First-principles data

Task: estimate the DFT-r2SCAN result for La<sub>2</sub>IrPdAs<sub>2</sub>O<sub>2</sub> in P-4m2.
Answer: interband ε2 (0.5 eV) 16, interband ε2 (0.75 eV) 15, interband ε2 (1 eV) 9.0, interband ε2 (1.25 eV) 1.9, interband ε2 (1.5 eV) 0.60 and interband ε2 (2 eV) 1.4

Task: estimate the DFT-r2SCAN result for Ba2NiPd3Sb4 in P-4m2.
Answer: interband ε2 (0.5 eV) 54, interband ε2 (0.75 eV) 35, interband ε2 (1 eV) 28, interband ε2 (1.25 eV) 14, interband ε2 (1.5 eV) 9.9 and interband ε2 (2 eV) 7.6

Q: What does DFT-r2SCAN give for Ru<sub>2</sub>RhAl<sub>3</sub> in Cmmm?
A: The interband ε2 (3 eV) is 11 and the interband ε2 (5 eV) is 5.5.

Q: What does DFT-r2SCAN give for ScPd<sub>3</sub>Pt in C2/m?
A: The interband ε2 (0.5 eV) is 84, the interband ε2 (0.75 eV) is 46, the interband ε2 (1 eV) is 36, the interband ε2 (1.25 eV) is 29, the interband ε2 (1.5 eV) is 26 and the interband ε2 (2 eV) is 22.

Q: What does DFT-r2SCAN give for Zn<sub>2</sub>Ga<sub>3</sub>Al<sub>4</sub> in C2/m?
A: The interband ε2 (0.5 eV) is 223, the interband ε2 (0.75 eV) is 86, the interband ε2 (1 eV) is 41, the interband ε2 (1.25 eV) is 30, the interband ε2 (1.5 eV) is 40 and the interband ε2 (2 eV) is 28.

Q: What does DFT-r2SCAN give for Sc4GeC2Sb in P-6m2?
A: The interband ε2 (3 eV) is 9.0 and the interband ε2 (5 eV) is 8.3.

Task: estimate the DFT-r2SCAN result for CaNi<sub>4</sub>P<sub>3</sub> in P4/mmm.
Answer: interband ε2 (3 eV) 9.7 and interband ε2 (5 eV) 8.1

Task: estimate the DFT-r2SCAN result for La<sub>5</sub>IrSn<sub>2</sub> in Pbam.
Answer: interband ε2 (0.5 eV) 51, interband ε2 (0.75 eV) 29, interband ε2 (1 eV) 29, interband ε2 (1.25 eV) 23, interband ε2 (1.5 eV) 19 and interband ε2 (2 eV) 15

Task: estimate the DFT-r2SCAN result for CrMnAl2 in P4mm.
Answer: interband ε2 (0.5 eV) 31, interband ε2 (0.75 eV) 24, interband ε2 (1 eV) 25, interband ε2 (1.25 eV) 24, interband ε2 (1.5 eV) 28 and interband ε2 (2 eV) 22

Task: estimate the DFT-r2SCAN result for Co<sub>6</sub>Ge<sub>2</sub>P in P-62m.
Answer: interband ε2 (3 eV) 15 and interband ε2 (5 eV) 9.0

Task: estimate the DFT-r2SCAN result for YIr<sub>2</sub>Ga<sub>2</sub> in I4/mmm.
Answer: interband ε2 (3 eV) 15 and interband ε2 (5 eV) 7.1

Task: estimate the DFT-r2SCAN result for TiVMo2 in F-43m.
Answer: interband ε2 (3 eV) 22 and interband ε2 (5 eV) 14

Q: What does DFT-r2SCAN give for Ir<sub>2</sub>FeGa in I4/mmm?
A: The interband ε2 (3 eV) is 23 and the interband ε2 (5 eV) is 8.7.

Q: What does DFT-r2SCAN give for Y<sub>4</sub>SiAs<sub>2</sub>Se in I-4m2?
A: The interband ε2 (0.5 eV) is 23, the interband ε2 (0.75 eV) is 19, the interband ε2 (1 eV) is 12, the interband ε2 (1.25 eV) is 11, the interband ε2 (1.5 eV) is 10 and the interband ε2 (2 eV) is 9.3.

Task: estimate the DFT-r2SCAN result for La2AgGa2 in C2/m.
Answer: interband ε2 (3 eV) 8.7 and interband ε2 (5 eV) 8.1

Task: estimate the DFT-r2SCAN result for TaW7 in P4/mmm.
Answer: interband ε2 (0.5 eV) 35, interband ε2 (0.75 eV) 24, interband ε2 (1 eV) 26, interband ε2 (1.25 eV) 30, interband ε2 (1.5 eV) 30 and interband ε2 (2 eV) 24

Task: estimate the DFT-r2SCAN result for YV<sub>2</sub>Al<sub>20</sub> in Fd-3m.
Answer: interband ε2 (3 eV) 20 and interband ε2 (5 eV) 7.7

Task: estimate the DFT-r2SCAN result for ZrCd<sub>3</sub> in Pm-3m.
Answer: interband ε2 (0.5 eV) 50, interband ε2 (0.75 eV) 30, interband ε2 (1 eV) 31, interband ε2 (1.25 eV) 20, interband ε2 (1.5 eV) 14 and interband ε2 (2 eV) 11

Task: estimate the DFT-r2SCAN result for Ca<sub>2</sub>AgAu<sub>2</sub> in Immm.
Answer: interband ε2 (0.5 eV) 68, interband ε2 (0.75 eV) 34, interband ε2 (1 eV) 17, interband ε2 (1.25 eV) 16, interband ε2 (1.5 eV) 16 and interband ε2 (2 eV) 7.4

Task: estimate the DFT-r2SCAN result for Mg in Im-3m.
Answer: interband ε2 (0.5 eV) 22, interband ε2 (0.75 eV) 108, interband ε2 (1 eV) 82, interband ε2 (1.25 eV) 28, interband ε2 (1.5 eV) 14 and interband ε2 (2 eV) 6.2

Q: What does DFT-r2SCAN give for Mg<sub>6</sub>Ni<sub>2</sub>In in Immm?
A: The interband ε2 (3 eV) is 10 and the interband ε2 (5 eV) is 2.5.

Task: estimate the DFT-r2SCAN result for La2B3C2 in Cmmm.
Answer: interband ε2 (0.5 eV) 23, interband ε2 (0.75 eV) 10, interband ε2 (1 eV) 9.4, interband ε2 (1.25 eV) 15, interband ε2 (1.5 eV) 14 and interband ε2 (2 eV) 10

Task: estimate the DFT-r2SCAN result for TaV<sub>2</sub>P in Cmcm.
Answer: interband ε2 (3 eV) 17 and interband ε2 (5 eV) 10

Task: estimate the DFT-r2SCAN result for Ti<sub>5</sub>Al in P-62m.
Answer: interband ε2 (0.5 eV) 42, interband ε2 (0.75 eV) 56, interband ε2 (1 eV) 53, interband ε2 (1.25 eV) 39, interband ε2 (1.5 eV) 36 and interband ε2 (2 eV) 22

Task: estimate the DFT-r2SCAN result for PuIn in P4/mmm.
Answer: interband ε2 (0.5 eV) 85, interband ε2 (0.75 eV) 75, interband ε2 (1 eV) 44, interband ε2 (1.25 eV) 29, interband ε2 (1.5 eV) 31 and interband ε2 (2 eV) 22

Q: What does DFT-r2SCAN give for Ca<sub>2</sub>Mg<sub>2</sub>Zn<sub>15</sub> in R-3m?
A: The interband ε2 (3 eV) is 12 and the interband ε2 (5 eV) is 3.3.

Q: What does DFT-r2SCAN give for MgAu<sub>8</sub>In<sub>2</sub> in Immm?
A: The interband ε2 (3 eV) is 7.3 and the interband ε2 (5 eV) is 4.5.

Task: estimate the DFT-r2SCAN result for FeNi<sub>2</sub>ZnN in P4/mmm.
Answer: interband ε2 (3 eV) 11 and interband ε2 (5 eV) 13

Q: What does DFT-r2SCAN give for V<sub>2</sub>FeRh in P4/mmm?
A: The interband ε2 (0.5 eV) is 79, the interband ε2 (0.75 eV) is 48, the interband ε2 (1 eV) is 43, the interband ε2 (1.25 eV) is 36, the interband ε2 (1.5 eV) is 32 and the interband ε2 (2 eV) is 24.

Task: estimate the DFT-r2SCAN result for CuSc<sub>2</sub>Se<sub>4</sub> in Fd-3m.
Answer: interband ε2 (3 eV) 9.6 and interband ε2 (5 eV) 9.5

Q: What does DFT-r2SCAN give for aluminum diboride in P6/mmm?
A: The interband ε2 (3 eV) is 2.2 and the interband ε2 (5 eV) is 10.

Q: What does DFT-r2SCAN give for Nb<sub>3</sub>Ru in Fm-3m?
A: The interband ε2 (3 eV) is 22 and the interband ε2 (5 eV) is 15.